DFT results

| Crystal | Symmetry | Theory | ε1 at 633 nm | Optical dielectric constant (imaginary part, 633 nm) |
|---|---|---|---|---|
| InMg3Zn8 | P3m1 | r2SCAN | -35 | 34 |
| C4OTi5 | Immm | r2SCAN | 6.3 | 8.4 |